## CrMoRu6Al4 [Amm2]
rev-vdW-DF2 results
remark: doubtful: it includes the strain energy of another functional's geometry
formation energy referenced to the Cmmm phases of CrRu3Al2 and MoRu3Al2: -3.756 meV per atom